a free-standing (11-20) film of 6 cation layers cut from α (corundum, R-3c) Al2O3, indexed on a 4.8 × 4.8 × 13.0 Å cell, with 1 NH3 taken up on each face per 36 Å² cell | PBEsol on r2SCAN+rVV10 geometries (remark: not checked against measurements) | surface energy σ (mean of both faces, relative to the crystal and free NH3 at 0 K): 1.26 J/m² | 0 K formation energy E_f relative to bulk corundum (R-3c) and NH3(g): 233.8 meV per cation | reaction energy per NH3 taken up by the bare film (negative if exothermic): -1.977 eV
isolated slab with 6 metal-atom layers built from bulk P21/c Hf0.5Zr0.5O2 in the (010) orientation, ordered in alternate Hf and Zr planes, both in-plane lattice constants strained by +1.5%, zero adsorbate coverage | r2SCAN+rVV10 (remark: not checked against measurements) | surface energy σ (mean of both faces, relative to the equally strained crystal): 1.75 J/m² | ΔE vs. unstrained bulk m-phase (P21/c): 510.0 meV per cation | bulk energy difference ΔE (equally strained parent crystal minus unstrained monoclinic P21/c): 10.8 meV per cation | magnitude of the vacuum potential step across the slab: 0.01 eV
freestanding ZrO2 membrane with (101) faces and 8 cation layers, derived from the tetragonal P42/nmc polymorph, indexing cell: 3.6 × 3.6 × 5.2 Å, in-plane lattice: relaxed, reference area: as cut, surfaces: bare | one-shot HSE06 on r2SCAN+rVV10 orbitals and geometries (remark: not checked against measurements) | surface energy σ (mean of both faces): 1.05 J/m² | E − E(bulk monoclinic P21/c): 282.5 meV per cation | energy of the parent bulk crystal relative to the bulk monoclinic (P21/c) phase: 96.6 meV per cation
free-standing HfO2 slab (parent phase: antipolar orthorhombic Pbca, orientation: (001), cation layers: 6), (a, b, c) = (10.0, 5.2, 5.0) Å for indexing, 2:1 F-for-O exchange on both faces, 2 O replaced per face per 52 Å² cell | one-shot HSE06 on r2SCAN+rVV10 orbitals and geometries (remark: not checked against measurements) | surface energy σ (mean of both faces, relative to the crystal and free HF and H2O at 0 K): 0.18 J/m² | excess energy over the bulk monoclinic (P21/c) polymorph and free HF and H2O molecules at 0 K: 105.4 meV per cation | energy of the parent bulk crystal relative to the bulk monoclinic (P21/c) phase: 56.9 meV per cation | reaction energy ΔEr of the pristine film with HF, releasing H2O, per O replaced by 2 F (negative if favourable): -2.557 eV | IE shift vs. bare film (from bulk Ev, avg. of both faces): 1.27 eV